Q: What does r2SCAN ΔSCF on r2SCAN+rVV10 geometries give for a surface O atom (bonded to Si, and to Si of the adsorbate; 0.4 Å below the adsorbate-free surface's top heavy atom) beside the adsorbed product of the step O-H* + SiMe3(OEt) → O-SiMe2(OEt)* + CH4 on amorphous SiO2 surface at a coverage of 4.1 OH per nm² (areal coverage of 0.69 per square nanometer) (remark: its lab check passed, but had no case like this; one small patch, and a learned potential made the glass; the surface is metastable, as it has a lower form; the product may have lower forms)?
A: The O 1s binding energy (referenced to the vacuum level of the adsorbate-free surface, calibrated to one measured line) is 537.78 eV, the O 1s CLS relative to the substrate component is -0.43 eV, the O 1s core-level shift excluding final-state screening, relative to the same line of the substrate is -0.43 eV and the screening component of the substrate-referenced oxygen 1s binding-energy shift is 0.00 eV.